DFT results

formula	symmetry	theory	remark	result
CeYZn2As2O2	P4mm	HSE	-	calculated band gap 1.58 eV
ScPd2ZnGa2	P-3m1	r²SCAN	-	formation energy -0.64 eV/atom
B2 LaCd	-	r²SCAN	-	mean spins with what they induce (La) 0.44 μB
Ba3Cu2Zn2Sb4	P-3m1	r²SCAN+rVV10	-	formation energy -0.74 eV/atom
ScTaO4	Pnc2	r²SCAN	-	elastic constant (C44) 82.2 GPa; elastic constant (C55) 68.6 GPa; elastic constant (C66) 109 GPa
CsPrP4O12	P21	HSE	4f levels left out	calculated band gap 7.15 eV
Pd8Au2Te	Immm	r²SCAN	-	states at the Fermi level per eV per atom of its element (Pd 4d) 0.40; states at the Fermi level per eV per atom of its element (Au 5d) 0.19; states at the Fermi level per eV per atom of its element (Te 5s) 0.072; states at the Fermi level per eV per atom of its element (Te 5p) 0.46
Li4GeV2SiO10	P-4m2	r²SCAN+U	-	electron density of states mass 4.4 m_e; effective density of conduction states at 300 K 2.3e+20 per cm³; distance to the next conduction band of its spin 0.00 eV; hole mass 46 m_e; hole density of states mass 21 m_e; effective density of valence states at 300 K 2.4e+21 per cm³
ScAlCr2S6	R3	r²SCAN	-	effective density of valence states at 300 K 2.5e+19 per cm³; distance to the next valence band of its spin 0.09 eV; distance to the valence top of the other spin 0.16 eV
(NH4)2In2B2P4O16(OH)2	P-1	r²SCAN	-	electrons per atom (filled shells, In 5p) 0.7; band centre from the valence band top (filled shells, In 5p) -4.40 eV; electrons per atom (filled shells, B 2p) 1.1; band centre from the valence band top (filled shells, B 2p) -6.41 eV; electrons per atom (filled shells, P 3p) 1.1; band centre from the valence band top (filled shells, P 3p) -5.01 eV
KNaPdTe2	Cmc21	r²SCAN+rVV10 shifted to the HSE06 gap	-	refractive index at long wavelengths 2.80; electronic permittivity 7.83; refractive index at 589 nm 3.99; birefringence at long wavelengths 0.851; birefringence at 589 nm 2.286; onset of direct absorption at 1 per μm 1.84 eV
Y2Sc4Te9	P-3c1	r²SCAN+rVV10	-	volume 31.8 Å³/atom
inverse trirutile Cr2WO6	-	r²SCAN+U	-	sizes of spin moments (with spin-orbit coupling, Cr) 2.40 μB
Cs2Sn(NH2)6	P-3	r²SCAN+rVV10	-	formation energy -0.40 eV/atom
Au7Zn5	C2/m	r²SCAN	-	states at the Fermi level per eV per atom of its element (Au 5d) 0.063; states at the Fermi level per eV per atom of its element (Zn 3d) 0.005
Th5BS4	I4/m	r²SCAN	-	volume 23.4 Å³/atom
IrO2	Pa-3	r²SCAN	metallic, and in good metals electrons carry most of the heat	electronic thermal conductivity by Wiedemann Franz at 300 K 40 W/(m K); bulk over shear modulus 2.03; longitudinal sound speed 6.46 km/s; transverse sound speed 3.52 km/s; mean sound speed 3.93 km/s; Debye temperature 548 K; minimum lattice thermal conductivity 1.7 W/(m K)
Rb2RhS2	Immm	r²SCAN+rVV10	-	distance to the next valence band of its spin 0.03 eV
Rb3ScNp2S6	C2/m	r²SCAN+rVV10	-	electron effective mass 0.44 m_e
Sr2Au3Al4Si	P-4m2	r²SCAN	-	states at the Fermi level 0.42 per eV per atom
CaAu8In3	R3m	r²SCAN	-	field gradient Vzz (Ca) -0.37 ×10²¹ V/m²; field gradient's asymmetry (Ca) 0.00; quadrupole coupling size (Ca) 0.360 MHz; highest NQR line (Ca) 0.077 MHz
Sr3Rh2P	R-3c	r²SCAN	-	interband ε2 (3 eV) 11; interband ε2 (5 eV) 5.1
NaCr(SO4)2	C2/m	r²SCAN+U shifted to the HSE06 gap	-	refractive index at long wavelengths 1.67; electronic permittivity 2.80; refractive index at 589 nm 1.69; birefringence at long wavelengths 0.017; birefringence at 589 nm 0.018; Abbe number 46
FeNi2Pt	I-4m2	r²SCAN	-	interband ε2 (0.5 eV) 68; interband ε2 (0.75 eV) 34; interband ε2 (1 eV) 25; interband ε2 (1.25 eV) 32; interband ε2 (1.5 eV) 38; interband ε2 (2 eV) 34